Computed values

[rev-vdW-DF2] AlH2 adsorbed on Pt(111) (remark: a bond is so stretched that an adsorbate may be little more than its pieces): q_Bader(ads) = 1.37 e, work function change upon adsorption at one adsorbate per 1.29 nm² = -0.60 eV, wavenumber of the stiffest harmonic adsorbate mode = 1958 cm⁻¹
[rev-vdW-DF2] SiClCH3 adsorbed on Mo(110) (remark: some starts fell apart, so it may be short-lived): q_Bader(ads) = -0.40 e, work function change upon adsorption at one adsorbate per 1.12 nm² = 0.09 eV, wavenumber of the stiffest harmonic adsorbate mode = 3024 cm⁻¹
[r²SCAN+rVV10] OH adsorbed on bare β-Ga2O3(010), coverage 0.73 per nm², intact (remark: the gap nearly closes, so it's sensitive to the cell and method; the surface is metastable, as it has a lower form): total Bader charge summed over the adsorbate atoms, net of nuclear charge = -0.62 e, change in vacuum level on adsorption = 0.06 eV, absolute value of the Hirshfeld magnetic moment on the adsorbate = 0.00 μB
[r²SCAN+rVV10] tricarbonyl(2,3-dimethylbutadiene)ruthenium adsorbed on amorphous SiO2 with 2.1 OSiMe3 and 2.1 OH per nm², molecularly adsorbed at 0.69 per nm² (remark: one small patch, and a learned potential made the glass; the surface is metastable, as it has a lower form): total Bader charge summed over the adsorbate atoms, net of nuclear charge = -0.01 e, change in vacuum level on adsorption = -0.13 eV